Simulation summary

According to LC-ωPBE-D3(BJ)/SMD//B3LYP-D4, the aqueous cleavage of the Sc-N bond of Sc(OH)2(H2O)-NHSc(OH)2(H2O) (a cluster model of ScN) by F⁻ (3 further explicit waters, etchant at 1 mol/L, a path on which the metal first binds the new group) (remark: this method missed its lab check; includes the metal's uptake of water; the metal may hold too few waters; forms with a further bridge, which can be much lower, were left out) has a Gibbs free energy of association of the separated reactants into the reactant complex at 25 °C of -37.1 kJ mol⁻¹, an activation free energy from the separated reactants to the first transition state (Sc–F bond formation) at 25 °C of -3.8 kJ mol⁻¹ and a G(product complex) − G(separated reactants) at 25 °C of -126.8 kJ mol⁻¹.
According to r²SCAN-D4/SMD//B3LYP-D4, Si–N scission by HF2⁻(aq) at SiF2-NH in cyclo-SiF2NH(SiH2NH)3 (Si3N4 cluster model) (with 3 extra explicit water molecules and 1 M etchant, via an associative route) (remark: this method missed its lab check) has a Gibbs free energy of association of the separated reactants into the reactant complex at 25 °C of 14.7 kJ mol⁻¹, an activation free energy from the separated reactants to the first transition state (Si–F bond formation) at 25 °C of 28.7 kJ mol⁻¹, a ΔG of the first intermediate (adduct) vs. separated reactants at 25 °C of -4.7 kJ mol⁻¹, a ΔG(TS2, 2 H transfers) vs. separated reactants at 25 °C of 6.5 kJ mol⁻¹, a ΔG(IM2) relative to isolated reactants (adduct, T = 25 °C) of -9.5 kJ mol⁻¹ and a ΔG(INT3, adduct) vs. separated reactants at 25 °C of -6.3 kJ mol⁻¹.
According to LC-ωPBE-D3(BJ)/SMD//B3LYP-D4, the aqueous cleavage of the Ge-Si bond of Ge(OH)-Si at a corner of a ten-atom cage cut from silicon and capped with H, as on a (111) face, with Si elsewhere (a cluster model of SiGe) by HF2⁻ (3 additional explicit water molecules, 1 M etchant, direct pathway without adduct formation) (remark: this method missed its lab check) has a Gibbs free energy of association of the separated reactants into the reactant complex at 25 °C of 23.7 kJ mol⁻¹, a Gibbs energy at 25 °C of the activated complex (formation of Ge–F, rupture of Ge–Si, 2 hydrogen transfers) taking the separated reactants as zero of 167.7 kJ mol⁻¹ and a G(product complex) − G(separated reactants) at 25 °C of 31.5 kJ mol⁻¹.
According to ωB97M-V/C-PCM//B3LYP-D4, the wet-etch reaction in which aqueous HF2⁻ breaks the Si-Si bond of silicon modeled as a Si(OH)3-SiH2SiH3 cluster (with 3 extra explicit water molecules and 1 M etchant, via an associative route) (remark: this method missed its lab check) has a Gibbs free energy of association of the separated reactants into the reactant complex at 25 °C of 6.9 kJ mol⁻¹, an activation free energy from the separated reactants to the first transition state (Si–F bond formation) at 25 °C of 47.5 kJ mol⁻¹, a ΔG(INT) vs. separated reactants (adduct, 25 °C) of 23.7 kJ mol⁻¹, a Gibbs free energy of TS2 (Si–Si cleavage and H transfer) relative to the separated reactants at 25 °C of 42.3 kJ mol⁻¹ and a G(product complex) − G(separated reactants) at 25 °C of -111.1 kJ mol⁻¹.
At the ωB97M-V/C-PCM//B3LYP-D4 level, the wet-etch step in which aqueous F⁻ breaks the Nb-O bond of the Nb2O5 cluster model NbO(OH)2-ONbO(OH)2 (explicit solvation by 3 further H2O, 1 mol dm⁻³ etchant, mechanism in which the metal first coordinates the new ligand) (remark: this method missed its lab check; includes the metal's uptake of water; the metal may hold too few waters; forms with a further bridge, which can be much lower, were left out) shows a Gibbs free energy of association of the separated reactants into the reactant complex at 25 °C of -59.6 kJ mol⁻¹, an activation free energy from the separated reactants to the first transition state (Nb–F bond formation) at 25 °C of -49.6 kJ mol⁻¹, a G_rel of the intermediate after coordination of a new non-water ligand to the metal and before bond cleavage (25 °C, reference: separated reactants) of -104.8 kJ mol⁻¹ and a G(product complex) − G(separated reactants) at 25 °C of -65.5 kJ mol⁻¹.
According to ωB97M-V/SMD//B3LYP-D4, the GeH(GeH3)(OH)-GeH3 germanium cluster model with its Ge-Ge bond oxidized by H2O2 and F⁻ in aqueous solution (1 mol dm⁻³ preassociated etchant, 3 further water molecules treated explicitly, oxidation in one elementary step) (remark: this method missed its lab check) has a Gibbs free energy of association of the separated reactants into the reactant complex at 25 °C of 19.5 kJ mol⁻¹, a ΔG‡ relative to separated reactants for 2 Ge-O bonds forming, Ge-Ge bond breaking, O-O bond breaking and 3 H transfers, 25 °C of 148.9 kJ mol⁻¹ and a G(product complex) − G(separated reactants) at 25 °C of -351.8 kJ mol⁻¹.
According to ωB97M-V/C-PCM//B3LYP-D4, the wet-etch reaction in which aqueous HF2⁻ breaks the Si-Si bond of silicon modeled as a Si(SiH3)F2-SiH3 cluster (with 2 extra explicit water molecules and 1 M etchant, via an associative route) (remark: this method missed its lab check) has a Gibbs free energy of association of the separated reactants into the reactant complex at 25 °C of 15.7 kJ mol⁻¹, a ΔG of the first intermediate (adduct) vs. separated reactants at 25 °C of -5.1 kJ mol⁻¹, a free energy of the second transition state (Si–Si bond breaking) with respect to the isolated reactants at 25 °C of 55.3 kJ mol⁻¹, a free energy of intermediate 2, with the bond cleaved and a new group on the centre, relative to the isolated reactants at 25 °C of 46.4 kJ mol⁻¹ and a G(product complex) − G(separated reactants) at 25 °C of -139.7 kJ mol⁻¹.
At the ωB97M-V/SMD//B3LYP-D4 level, the Si-Si bond oxidation step with ClO⁻(aq) for SiHF-Si on a (100)-like edge of a ten-atom cage cluster cut from bulk Si and terminated with H (multistep oxidation in 1 M etchant with 3 extra explicit solvent waters) (remark: this method missed its lab check) shows a Gibbs free energy of association of the separated reactants into the reactant complex at 25 °C of 27.0 kJ mol⁻¹, an activation free energy from the separated reactants to the first transition state (Si–O bond formation) at 25 °C of 36.7 kJ mol⁻¹, a ΔG(INT) vs. separated reactants (adduct, 25 °C) of -10.3 kJ mol⁻¹, a Gibbs energy of the second transition state relative to the separated reactants (Si-O forms, Si-Si breaks and O-Cl breaks, 25 °C) of 21.3 kJ/mol and a G(product complex) − G(separated reactants) at 25 °C of -464.5 kJ mol⁻¹.
At the r²SCAN-D4/SMD//B3LYP-D4 level, the aqueous oxidation of the Si-H bond of SiH3-H by H2O2 with F⁻ (3 further explicit waters, etchant at 1 mol/L, its parts already together, multistep oxidation) (remark: this method missed its lab check) shows a Gibbs free energy of association of the separated reactants into the reactant complex at 25 °C of 20.0 kJ mol⁻¹, a free energy of TS1 with respect to the isolated reactants at 25 °C (Si–O formation with 2 H transfers) of 61.6 kJ mol⁻¹, a ΔG(INT) vs. separated reactants (adduct, 25 °C) of 63.6 kJ mol⁻¹, a Gibbs energy at 25 °C of the second activated complex (formation of H–O, scission of Si–H and O–O, transfer of hydrogen) taking the separated reactants as zero of 77.2 kJ mol⁻¹ and a G(product complex) − G(separated reactants) at 25 °C of -402.3 kJ mol⁻¹.
At the r²SCAN-D4/SMD//B3LYP-D4 level, water attack on the SiN_x model cluster Si(NH2)3-NH2 in the aqueous phase with rupture of the Si–N bond (4 additional explicit water molecules, pure water, associative mechanism) (remark: this method missed its lab check) shows a Gibbs free energy of association of the separated reactants into the reactant complex at 25 °C of 2.9 kJ mol⁻¹, an activation free energy from the separated reactants to the first transition state (Si–O bond formation) at 25 °C of 62.2 kJ mol⁻¹, a ΔG of the first intermediate (adduct) vs. separated reactants at 25 °C of -18.2 kJ mol⁻¹, a ΔG(IM2) relative to isolated reactants (adduct, T = 25 °C) of -14.9 kJ mol⁻¹, a free energy of the second transition state (Si–N bond breaking) relative to the isolated reactants at 25 °C of -13.7 kJ mol⁻¹ and a G(product complex) − G(separated reactants) at 25 °C of -87.7 kJ mol⁻¹.
According to r²SCAN-D4/SMD//B3LYP-D4, the In-As hydrolysis step in acidic wet etching of InAs (modeled by the In(OH)2(H2O)-AsH2 cluster) with aqueous H3O⁺ (1 extra explicit H2O, etchant concentration 1 mol/L, hydrolytic mechanism) (remark: this method missed its lab check; includes the metal's uptake of water; the metal may hold too few waters; with so few waters the separated reactants lie too high, so the etchant seems too reactive) has a Gibbs free energy of association of the separated reactants into the reactant complex at 25 °C of -53.9 kJ mol⁻¹, a free energy of transition state TS1 above the separated reactants, transfer of 3 H, 25 °C of 45.8 kJ mol⁻¹, a G(intermediate) − G(separated reactants) at 25 °C (bond intact, no new metal-bound group other than water) of -4.0 kJ mol⁻¹ and a G(product complex) − G(separated reactants) at 25 °C of 12.0 kJ mol⁻¹.
At the r²SCAN-D4/SMD//B3LYP-D4 level, the aqueous reaction of water with the SnO2 model cluster Sn(OH)3-OSn(OH)3 that breaks the Sn–O bond (pure-water hydrolysis, 3 explicit water molecules added) (remark: this method missed its lab check; includes the metal's uptake of water; the metal may hold too few waters; forms with a further bridge, which can be much lower, were left out) shows a Gibbs free energy of association of the separated reactants into the reactant complex at 25 °C of -107.2 kJ mol⁻¹, a free energy change from the separate reactants to the Sn-O bond-breaking transition state at 25 °C of -60.1 kJ mol⁻¹ and a G(product complex) − G(separated reactants) at 25 °C of -71.2 kJ mol⁻¹.
According to PBE0-D3(BJ)/SMD//B3LYP-D4, the aqueous cleavage of the Hf-O bond of Hf(OH)3-OZr(OH)3 (a cluster model of doped or mixed HfO2) by H2O2 (keeping its O-O bond) (3 further explicit waters, etchant at 1 mol/L, a path on which the metal first binds the new group) (remark: this method missed its lab check; includes the metal's uptake of water; the metal may hold too few waters; forms with a further bridge, which can be much lower, were left out) has a Gibbs free energy of association of the separated reactants into the reactant complex at 25 °C of -55.9 kJ mol⁻¹, an activation free energy from the separated reactants to the first transition state (Hf–O bond formation) at 25 °C of -35.9 kJ mol⁻¹, a Gibbs energy change at 25 °C from the separated reactants to the first intermediate (bond uncleaved, metal bearing a new group other than water) of -62.9 kJ mol⁻¹, a ΔG(IM2) relative to isolated reactants (bond unbroken, new metal-bound group other than H₂O, T = 25 °C) of -81.4 kJ mol⁻¹ and a ΔG of INT3 vs. separated reactants (bond intact, new ligand other than H2O on the metal, 25 °C) of -80.4 kJ mol⁻¹.
According to r²SCAN-D4/SMD//B3LYP-D4, the aqueous cleavage of the Si-Sb bond of SiH2(OH)-SbH2 (a cluster model of antimony-doped silicon) by water (helped by NH3) (3 further explicit waters, etchant at 1 mol/L, associative path) (remark: this method missed its lab check) has a Gibbs free energy of association of the separated reactants into the reactant complex at 25 °C of 3.8 kJ mol⁻¹, a Gibbs free energy of the first transition state (Si-O bond formation and H transfer) relative to the separated reactants at 25 °C of 41.0 kJ mol⁻¹, a ΔG of the first intermediate (adduct) vs. separated reactants at 25 °C of 38.0 kJ mol⁻¹, a free energy of the second transition state (Si–Sb bond breaking) relative to the isolated reactants at 25 °C of 45.5 kJ mol⁻¹, a free energy of intermediate 2, with the bond cleaved and a new group on the centre, relative to the isolated reactants at 25 °C of -14.2 kJ mol⁻¹ and a free energy of the H-transfer transition state TS3 relative to the isolated reactants at 25 °C of -0.8 kJ mol⁻¹.
According to PBE0-D3(BJ)/SMD//B3LYP-D4, the aqueous-phase reaction of H2O with Ge(GeH3)(OH)F-GeH3 (Ge cluster model) that breaks the Ge-Ge bond (3 additional explicit water molecules, pure water, associative mechanism) (remark: this method missed its lab check) has a Gibbs free energy of association of the separated reactants into the reactant complex at 25 °C of 11.2 kJ mol⁻¹, a ΔG of the first intermediate (adduct) vs. separated reactants at 25 °C of 68.3 kJ mol⁻¹, a free energy of the second transition state (Ge–Ge bond breaking) with respect to the isolated reactants at 25 °C of 133.1 kJ mol⁻¹, a free energy of intermediate 2, with the bond cleaved and a new group on the centre, relative to the isolated reactants at 25 °C of 127.5 kJ mol⁻¹ and a G(product complex) − G(separated reactants) at 25 °C of 20.0 kJ mol⁻¹.
According to ωB97M-V/SMD//B3LYP-D4, the aqueous cleavage of the In-As bond of In(OH)2(H2O)-AsH2 (a cluster model of InAs) by OH⁻ (2 further explicit waters, etchant at 1 mol/L, hydrolysis) (remark: this method missed its lab check; includes the metal's uptake of water; the metal may hold too few waters) has a Gibbs free energy of association of the separated reactants into the reactant complex at 25 °C of -44.2 kJ mol⁻¹, a free energy of the intermediate referenced to the isolated reactants, bond broken with no new group other than water on the metal, T = 25 °C of 53.7 kJ mol⁻¹, a Gibbs free energy of the second transition state (H transfer) relative to the separated reactants at 25 °C of 67.5 kJ mol⁻¹ and a G(product complex) − G(separated reactants) at 25 °C of 0.7 kJ mol⁻¹.
According to DLPNO-CCSD(T)/CBS//B3LYP-D4 plus ωB97M-V/SMD solvation, the aqueous cleavage of the Si-O bond of SiH(SiH3)2-OH (a cluster model of silicon) by acid hydrolysis with H3O⁺ (with 3 extra explicit water molecules and 1 M etchant, via an associative route) (remark: this method missed its lab check; probably too high, as the hydronium must stay beside the bond) has a Gibbs free energy of association of the separated reactants into the reactant complex at 25 °C of 30.3 kJ mol⁻¹, a Gibbs free energy of the first transition state (Si-O bond formation and H transfer) relative to the separated reactants at 25 °C of 61.7 kJ mol⁻¹, a ΔG(INT) vs. separated reactants (adduct, 25 °C) of 49.6 kJ mol⁻¹, a ΔG_TS2 (Si-O breaking + H transfer, T = 25 °C, relative to the free reactants) of 62.0 kJ mol⁻¹ and a G(product complex) − G(separated reactants) at 25 °C of 32.0 kJ mol⁻¹.
At the ωB97M-V/C-PCM//B3LYP-D4 level, the Sc-N hydrolysis step in acidic wet etching of ScN (modeled by the ScCl2(H2O)-NHSc(OH)2(H2O) cluster) with aqueous H3O⁺ (3 additional explicit water molecules, 1 M etchant, hydrolysis) (remark: this method missed its lab check; includes the metal's uptake of water; the metal may hold too few waters; forms with a further bridge, which can be much lower, were left out) shows a Gibbs free energy of association of the separated reactants into the reactant complex at 25 °C of -173.7 kJ mol⁻¹, a Gibbs energy of the transition state relative to the separated reactants (Sc-N breaks and 2 H transfers, 25 °C) of -101.3 kJ/mol and a G(product complex) − G(separated reactants) at 25 °C of -213.1 kJ mol⁻¹.
At the PBE0-D3(BJ)/SMD//B3LYP-D4 level, the aqueous cleavage of the Si-Ge bond of Si(OH)-Ge at a corner of a ten-atom cage cut from silicon and capped with H, as on a (111) face, with Si elsewhere (a cluster model of SiGe) by HF2⁻ (3 further explicit waters, etchant at 1 mol/L, associative path) (remark: this method missed its lab check) shows a Gibbs free energy of association of the separated reactants into the reactant complex at 25 °C of 15.8 kJ mol⁻¹, an activation free energy from the separated reactants to the first transition state (Si–F bond formation) at 25 °C of 50.9 kJ mol⁻¹, a ΔG of the first intermediate (adduct) vs. separated reactants at 25 °C of 40.3 kJ mol⁻¹, a free energy of intermediate 2, with the bond cleaved and a new group on the centre, relative to the isolated reactants at 25 °C of 42.6 kJ mol⁻¹, a free energy of the H-transfer transition state TS3 relative to the isolated reactants at 25 °C of 54.8 kJ mol⁻¹ and a G(product complex) − G(separated reactants) at 25 °C of -17.8 kJ mol⁻¹.
According to r²SCAN-D4/SMD//B3LYP-D4, the aqueous cleavage of the Ge-Ge bond of Ge(OH)-Ge at a corner of a ten-atom cage cut from germanium and capped with H, as on a (111) face (a cluster model of germanium) by HF (3 further explicit waters, etchant at 1 mol/L, associative path) (remark: this method missed its lab check) has a Gibbs free energy of association of the separated reactants into the reactant complex at 25 °C of 11.9 kJ mol⁻¹, an activation free energy from the separated reactants to the first transition state (Ge–F bond formation) at 25 °C of 101.8 kJ mol⁻¹, a ΔG of the first intermediate (adduct) vs. separated reactants at 25 °C of 85.1 kJ mol⁻¹, a free energy of intermediate 2, with the bond cleaved and a new group on the centre, relative to the isolated reactants at 25 °C of 122.7 kJ mol⁻¹, a free energy of the H-transfer transition state TS3 relative to the isolated reactants at 25 °C of 118.9 kJ mol⁻¹ and a G(product complex) − G(separated reactants) at 25 °C of 17.7 kJ mol⁻¹.
According to LC-ωPBE-D3(BJ)/SMD//B3LYP-D4, the aqueous cleavage of the Mo-O bond of MoO2(OH)-OMoO2OH (a cluster model of MoO3) by HF2⁻ (4 further explicit waters, etchant at 1 mol/L, a path on which the metal first binds the new group) (remark: this method missed its lab check; includes the metal's uptake of water; the metal may hold too few waters; forms with a further bridge, which can be much lower, were left out) has a Gibbs free energy of association of the separated reactants into the reactant complex at 25 °C of -13.1 kJ mol⁻¹, an activation free energy from the separated reactants to the first transition state (Mo–F bond formation) at 25 °C of 2.1 kJ mol⁻¹, a Gibbs energy change at 25 °C from the separated reactants to the first intermediate (bond uncleaved, metal bearing a new group other than water) of -40.5 kJ mol⁻¹, a Gibbs free energy of TS2 (Mo–F bond formation with H transfer) relative to the separated reactants at 25 °C of -15.4 kJ mol⁻¹, a ΔG(IM2) relative to isolated reactants (bond unbroken, new metal-bound group other than H₂O, T = 25 °C) of -38.3 kJ mol⁻¹ and a free energy of the H-transfer transition state TS3 relative to the isolated reactants at 25 °C of -34.6 kJ mol⁻¹.
At the ωB97M-V/C-PCM//B3LYP-D4 level, the aqueous cleavage of the Hf-O bond of Hf(OH)3-OHf(OH)3 (a cluster model of HfO2) by H3PO4 (3 further explicit waters, etchant at 1 mol/L, a path on which the metal first binds the new group) (remark: this method missed its lab check; includes the metal's uptake of water; the metal may hold too few waters; forms with a further bridge, which can be much lower, were left out) shows a Gibbs free energy of association of the separated reactants into the reactant complex at 25 °C of -132.0 kJ mol⁻¹, an activation free energy from the separated reactants to the first transition state (Hf–O bond formation) at 25 °C of -116.0 kJ mol⁻¹, a G_rel of the intermediate after coordination of a new non-water ligand to the metal and before bond cleavage (25 °C, reference: separated reactants) of -189.8 kJ mol⁻¹, a free energy of the second transition state (Hf–O bond breaking) relative to the isolated reactants at 25 °C of -143.5 kJ mol⁻¹ and a G(product complex) − G(separated reactants) at 25 °C of -139.9 kJ mol⁻¹.
At the ωB97M-V/SMD//B3LYP-D4 level, the aqueous cleavage of the Si-O bond of Si(CH3)2(OH)-OH (a cluster model of a low-k organosilicate) by OH⁻ (with 3 extra explicit water molecules and 1 M etchant, via an associative route) (remark: this method missed its lab check) shows a Gibbs free energy of association of the separated reactants into the reactant complex at 25 °C of 2.1 kJ mol⁻¹, an activation free energy from the separated reactants to the first transition state (Si–O bond formation) at 25 °C of 61.4 kJ mol⁻¹, a ΔG(INT) vs. separated reactants (adduct, 25 °C) of 55.0 kJ mol⁻¹, a free energy of the second transition state (Si–O bond breaking) relative to the isolated reactants at 25 °C of 61.7 kJ mol⁻¹ and a G(product complex) − G(separated reactants) at 25 °C of -0.1 kJ mol⁻¹.
At the ωB97M-V/C-PCM//B3LYP-D4 level, the aqueous cleavage of the Al-O bond of [Al(OH)3-OSi(OH)3]⁻ (a cluster model of a silicate of Al) by HF with H3O⁺ (1 M pre-complexed etchant, +3 explicit H2O, new metal-ligand bond forms first) (remark: this method missed its lab check; includes the metal's uptake of water; the metal may hold too few waters; forms with a further bridge, which can be much lower, were left out) shows a Gibbs free energy of association of the separated reactants into the reactant complex at 25 °C of -75.4 kJ mol⁻¹.
At the PBE0-D3(BJ)/SMD//B3LYP-D4 level, the reaction of HF2⁻(aq) with the low-k SiOCH model cluster Si(CH3)2(OH)-OSi(OH)3 that cleaves the Si–O bond (with 3 extra explicit water molecules and 1 M etchant, via an associative route) (remark: this method missed its lab check) shows a Gibbs free energy of association of the separated reactants into the reactant complex at 25 °C of -2.3 kJ mol⁻¹, an activation free energy from the separated reactants to the first transition state (Si–F bond formation) at 25 °C of 66.8 kJ mol⁻¹, a ΔG(INT) vs. separated reactants (adduct, 25 °C) of 55.2 kJ mol⁻¹ and a G(product complex) − G(separated reactants) at 25 °C of 4.2 kJ mol⁻¹.
According to ωB97M-V/SMD//B3LYP-D4, the aqueous reaction of water with the AlP model cluster AlCl2(H2O)-PH2 that breaks the Al–P bond (pure-water hydrolysis, 3 explicit water molecules added) (remark: this method missed its lab check; includes the metal's uptake of water; the metal may hold too few waters) has a Gibbs free energy of association of the separated reactants into the reactant complex at 25 °C of -6.8 kJ mol⁻¹, a relative Gibbs free energy of transition state 1 (H transfer, 25 °C, separated reactants = 0) of 31.1 kJ mol⁻¹, a G(intermediate) − G(separated reactants) at 25 °C (bond intact, no new metal-bound group other than water) of -63.5 kJ mol⁻¹, a free energy of the second transition state (Al–P bond breaking) relative to the isolated reactants at 25 °C of -62.7 kJ mol⁻¹ and a G(product complex) − G(separated reactants) at 25 °C of -88.2 kJ mol⁻¹.
At the r²SCAN-D4/SMD//B3LYP-D4 level, the aqueous reaction of water with the SiO2 model cluster SiF3-OSi(OH)3 that breaks the Si–O bond (6 additional explicit water molecules, pure water, associative mechanism) (remark: this method missed its lab check) shows a Gibbs free energy of association of the separated reactants into the reactant complex at 25 °C of -0.6 kJ mol⁻¹, an activation free energy from the separated reactants to the first transition state (Si–O bond formation) at 25 °C of 7.2 kJ mol⁻¹, a ΔG of the first intermediate (adduct) vs. separated reactants at 25 °C of -19.2 kJ mol⁻¹, a ΔG(IM2) relative to isolated reactants (adduct, T = 25 °C) of -22.2 kJ mol⁻¹, a free energy of the H-transfer transition state TS3 relative to the isolated reactants at 25 °C of 7.0 kJ mol⁻¹ and a ΔG(INT3, adduct) vs. separated reactants at 25 °C of 7.4 kJ mol⁻¹.
According to r²SCAN-D4/SMD//B3LYP-D4, the aqueous HCl etching step breaking the Ti-N bond of Ti(NH2)3-NHTi(NH2)3 (cluster model of nitrogen-rich titanium nitride) (adduct-free direct pathway, 1 M etchant as a preformed complex, 3 added explicit waters) (remark: this method missed its lab check; includes the metal's uptake of water; the metal may hold too few waters; forms with a further bridge, which can be much lower, were left out) has a Gibbs free energy of association of the separated reactants into the reactant complex at 25 °C of -423.9 kJ mol⁻¹, a free energy change from the separate reactants to the Ti-N bond-breaking transition state at 25 °C of -359.2 kJ mol⁻¹ and a G(product complex) − G(separated reactants) at 25 °C of -410.2 kJ mol⁻¹.
According to r²SCAN-D4/SMD//B3LYP-D4, the aqueous cleavage of the Si-O bond of the silicon oxynitride cluster model Si(NH2)2(OH)-OSiH3 by HF with HCl (reactants plus 3 explicit H2O, preformed etchant complex conc. 1 M, associative mechanism) (remark: this method missed its lab check) has a Gibbs free energy of association of the separated reactants into the reactant complex at 25 °C of -26.4 kJ mol⁻¹, a Gibbs free energy of the first transition state (Si-F bond formation and H transfer) relative to the separated reactants at 25 °C of -11.5 kJ mol⁻¹, a ΔG of the first intermediate (adduct) vs. separated reactants at 25 °C of -66.6 kJ mol⁻¹, a ΔG(IM2) relative to isolated reactants (adduct, T = 25 °C) of -50.0 kJ mol⁻¹, a Gibbs energy ΔG of transition state 3 (involving 3 hydrogen transfers) at 25 °C referenced to the reactants at infinite separation of -51.5 kJ mol⁻¹ and a ΔG(INT3, adduct) vs. separated reactants at 25 °C of -103.4 kJ mol⁻¹.
At the r²SCAN-D4/SMD//B3LYP-D4 level, the wet-etch step in which aqueous Cl⁻ breaks the Mo-O bond of the MoO3 cluster model MoO2(OH)-OMoO2OH (explicit solvation by 3 further H2O, 1 mol dm⁻³ etchant, mechanism in which the metal first coordinates the new ligand) (remark: this method missed its lab check; includes the metal's uptake of water; the metal may hold too few waters; forms with a further bridge, which can be much lower, were left out) shows a Gibbs free energy of association of the separated reactants into the reactant complex at 25 °C of -30.9 kJ mol⁻¹, an activation free energy from the separated reactants to the first transition state (Mo–Cl bond formation) at 25 °C of -11.2 kJ mol⁻¹, a G_rel of the intermediate after coordination of a new non-water ligand to the metal and before bond cleavage (25 °C, reference: separated reactants) of -29.7 kJ mol⁻¹ and a G(product complex) − G(separated reactants) at 25 °C of -10.6 kJ mol⁻¹.
According to ωB97M-V/C-PCM//B3LYP-D4, the aqueous cleavage of the Si-O bond of Si-OH at a corner of the cube Si8O12, whose other corners bear H (a cluster model of SiO2) by HF2⁻ (with 3 extra explicit water molecules and 1 M etchant, via an associative route) (remark: this method missed its lab check) has a Gibbs free energy of association of the separated reactants into the reactant complex at 25 °C of 25.0 kJ mol⁻¹, an activation free energy from the separated reactants to the first transition state (Si–F bond formation) at 25 °C of 54.6 kJ mol⁻¹, a ΔG of the first intermediate (adduct) vs. separated reactants at 25 °C of 40.4 kJ mol⁻¹, a ΔG(TS2, 2 H transfers) vs. separated reactants at 25 °C of 66.3 kJ mol⁻¹, a ΔG(IM2) relative to isolated reactants (adduct, T = 25 °C) of 50.1 kJ mol⁻¹ and a Gibbs free energy of TS3 (Si-O bond cleavage) relative to the separated reactants at 25 °C of 59.3 kJ mol⁻¹.
At the LC-ωPBE-D3(BJ)/SMD//B3LYP-D4 level, the aqueous cleavage of the Ge-Ge bond of GeH2-Ge on an edge of a ten-atom cage cut from germanium and capped with H, as on a (100) face (a cluster model of germanium) by OH⁻ (3 additional explicit water molecules, 1 M etchant, direct pathway without adduct formation) (remark: this method missed its lab check) shows a Gibbs free energy of association of the separated reactants into the reactant complex at 25 °C of 23.1 kJ mol⁻¹, a ΔG‡ relative to separated reactants at 25 °C (TS1: Ge–O forming, Ge–Ge breaking, H transfer) of 99.6 kJ mol⁻¹, a ΔG of the intermediate vs. separated reactants (bond broken, new group bound to the center, 25 °C) of 98.4 kJ mol⁻¹, a Gibbs free energy of the second transition state (H transfer) relative to the separated reactants at 25 °C of 128.0 kJ mol⁻¹ and a G(product complex) − G(separated reactants) at 25 °C of 58.7 kJ mol⁻¹.